We ran r²SCAN on AlPtCa2O6 (space group P21/c, no. 14) and found that its optical reflectivity R at 450 nm is 17 %, its optical reflectivity R at 550 nm is 12 %, its optical reflectivity R at 633 nm is 10 % and its optical reflectivity R at 650 nm is 9 %.